Computed values

With r2SCAN meta-GGA, we obtain for TaW$_{2}$ (space group #139) a reflectance at a wavelength of 450 nm of 52 %, a reflectance at a wavelength of 550 nm of 53 %, a reflectance at a wavelength of 633 nm of 57 % and a reflectance at a wavelength of 650 nm of 58 %. Calculations on VB (vanadium monoboride) (space group #62) with r2SCAN meta-GGA yield a reflectance at a wavelength of 450 nm of 51 %, a reflectance at a wavelength of 550 nm of 52 %, a reflectance at a wavelength of 633 nm of 53 % and a reflectance at a wavelength of 650 nm of 53 %. With r2SCAN meta-GGA, we obtain for C15 ZrCo2 (space group Fd-3m) a reflectance at a wavelength of 450 nm of 60 %, a reflectance at a wavelength of 550 nm of 59 %, a reflectance at a wavelength of 633 nm of 62 % and a reflectance at a wavelength of 650 nm of 62 %. Calculations on Y2Ir6B (space group Fm-3m) with r2SCAN meta-GGA yield a reflectance at a wavelength of 450 nm of 55 %, a reflectance at a wavelength of 550 nm of 45 %, a reflectance at a wavelength of 633 nm of 47 % and a reflectance at a wavelength of 650 nm of 48 %. Calculations on CaMo$_{6}$Te$_{8}$ (space group #148) with r2SCAN+rVV10 yield a reflectance at a wavelength of 450 nm of 45 %, a reflectance at a wavelength of 550 nm of 41 %, a reflectance at a wavelength of 633 nm of 44 % and a reflectance at a wavelength of 650 nm of 43 %. With r2SCAN meta-GGA, we obtain for BaPdSnSi$_{2}$ (space group #107) a reflectance at a wavelength of 450 nm of 53 %, a reflectance at a wavelength of 550 nm of 51 %, a reflectance at a wavelength of 633 nm of 49 % and a reflectance at a wavelength of 650 nm of 49 %. Calculations on Fe$_{3}$B (triiron boride) (space group #63) with r2SCAN meta-GGA yield a reflectance at a wavelength of 450 nm of 51 %, a reflectance at a wavelength of 550 nm of 55 %, a reflectance at a wavelength of 633 nm of 56 % and a reflectance at a wavelength of 650 nm of 57 %. Calculations on KAu$_{4}$In$_{6}$ (space group #187) with r2SCAN meta-GGA yield a reflectance at a wavelength of 450 nm of 71 %, a reflectance at a wavelength of 550 nm of 71 %, a reflectance at a wavelength of 633 nm of 75 % and a reflectance at a wavelength of 650 nm of 75 %.